Calculated properties

Y2FeIr2 (space group Immm) | r2SCAN | calculated energy gap: 0.00 eV